Computed values

Crystal  Case  Functional  Remark  Principal ²⁹Si hyperfine value (smallest in size) [MHz]  Principal ²⁹Si hyperfine value (middle in size) [MHz]  Principal ²⁹Si hyperfine value (largest in size) [MHz]
c-Si  Ru_i center, charge 0, spin 1, about Td symmetry, nucleus: Si with 4 Si at 2.35 to 2.39 Å and 1 Ru at 2.74 Å, 2.74 Å from the atom with the most spin, mean of 6 alike  HSE06 hybrid DFT  the isotropic part lacks core polarization  0.13  -1.02  -1.51